P42/nmc-phase Hf0.5Zr0.5O2 whose cation sites are 6.25% B and whose O sites are 1.56% vacant, the vacancies compensating the dopant, σ = 0, single SQS configuration, Hf15Zr15B2O63
functional: r2SCAN+rVV10
remark: the tetragonal cell is distorted, and is tetragonal only on average
average dynamical charge of B, Born (transverse): 2.61 e
average dynamical charge of Hf, Born (transverse): 5.21 e
average dynamical charge of Zr, Born (transverse): 5.36 e
average dynamical charge of O, Born (transverse): -2.60 e

boron-doped HfO2, monoclinic P21/c polymorph, 12.5% cation-site substitution, 3.12% of O sites vacant as compensation, σ = 0, single SQS configuration, Hf28B4O62
functional: r2SCAN+rVV10
average dynamical charge of B, Born (transverse): 2.57 e
average dynamical charge of Hf, Born (transverse): 5.04 e
average dynamical charge of O, Born (transverse): -2.44 e